Simulation summary

- In3AsS2 (space group Immm): PET-MAD-S 1.6 (machine-learned potential) mean atomic volume 22.6 Å³/atom
- copper stannate (space group Pmma): r2SCAN+D3(BJ) mean atomic volume 11.6 Å³/atom
- K3RbNa2Ir2Br12 (space group Cm): PET-MAD-S 1.6 (machine-learned potential) mean atomic volume 32.6 Å³/atom
- CdSbSe2I (space group C2/m): HSE06 mean atomic volume 29.8 Å³/atom
- Ba-Sr-Ca-Mg compound Ba6Sr5CaMg4 (space group C2/m): PET-MAD-S 1.6 (machine-learned potential) mean atomic volume 49.5 Å³/atom
- HfZr2S2Te3Se (space group Cm): rVV10 mean atomic volume 28.2 Å³/atom
- MnZnF4 (manganese zinc fluoride) (space group P2_1/c): MACE-MPA-0 (machine-learned potential) (remark: not the ground state) mean atomic volume 13.2 Å³/atom
- MgAg2Cu (space group Fmmm): PBEsol mean atomic volume 15.6 Å³/atom
- V5W3 (space group Cmmm): rVV10 mean atomic volume 14.7 Å³/atom
- Sr2TeSeV4O16 (space group C2/m): r2SCAN mean atomic volume 15.1 Å³/atom
- Ba2SrCaS4 (barium strontium calcium sulfide) (space group Cmmm): r2SCAN mean atomic volume 29.6 Å³/atom
- HfZrMoS6 (hafnium zirconium molybdenum sulfide) (space group P312): SCAN+rVV10 mean atomic volume 20.5 Å³/atom